crystal  symmetry  case  functional  remark  surface energy [J/m²]
monoclinic NaAgH₂F₄(010)  C2/m  film thickness 3.5 Å  DFT-PBEsol  -  0.18
ReCoP  Pnma  (010) surface, 7.5 Å film  SevenNet-l3i5 (machine-learned potential)  -  1.72
PdNiGeSi  Pmn21  (100) surface, 10.0 Å film  DFT-PBE  -  1.25
cubic GdPt₃(111)  Pm3̄m  film thickness 9.4 Å  DFT-r2SCAN  -  1.63
WCrSi4  C2/m  (100) surface, 11.5 Å film  DFT-PBEsol  doubtful  2.66
beta-CuCl(112̄0)  -  film thickness 5.7 Å  CHGNet 0.3.0 (machine-learned potential)  -  -0.07
Li  Im-3m  (110) surface, 4.9 Å film  DFT-PBEsol  -  0.52
triclinic Fe₂SbAsS₂(010)  P1̄  film thickness 10.8 Å  DFT-PBE  doubtful: it includes the strain energy of another functional's geometry  1.17
Ir(110)  -  film thickness 12.2 Å  optB88-vdW  doubtful: it includes the strain energy of another functional's geometry  3.18
orthorhombic BaS₂(100)  Cmmm  film thickness 6.5 Å  PET-MAD-S 1.6 (machine-learned potential)  -  1.01
tetragonal In₃GaTe₄(100)  I4̄2m  film thickness 4.1 Å  DFT-PBE  doubtful: it includes the strain energy of another functional's geometry  0.17
orthorhombic Ca₂AgGa(010)  Amm2  film thickness 8.2 Å  DFT-PBE  doubtful: it includes the strain energy of another functional's geometry  0.82
trigonal Ti₂CN(101̄0)  P3̄m1  film thickness 5.2 Å  AM05  doubtful: it includes the strain energy of another functional's geometry  2.61
orthorhombic Pt₂SnSi(100)  Pmn2₁  film thickness 7.2 Å  DFT-PBEsol  -  1.41
rhombohedral Al₄P₂AsSb(112̄0)  R3m  film thickness 10.1 Å  PET-MAD-S 1.6 (machine-learned potential)  -  0.74
rhombohedral PbSnSTe(112̄0)  R3m  film thickness 4.3 Å  r²SCAN+rVV10  doubtful: it includes the strain energy of another functional's geometry  0.28